{"compound": "Zn2CoNi", "space_group": "C2/m", "method": "SevenNet-l3i5 (machine-learned potential)", "softest optical mode frequency at q = 0 (negative if unstable) [cm-1]": 120.1}
{"compound": "ZnCd2Mg3O6", "space_group": "Amm2", "method": "hybrid DFT (HSE06)", "remark": "doubtful: it includes the strain energy of another functional's geometry", "ΔE_f [eV atom⁻¹]": -1.92}